Q: What does PBEsol give for a (010)-oriented slab of Si2N2O (about 8 Å thick, with As for the outermost N)?
A: The electron affinity (EA) is 4.10 eV.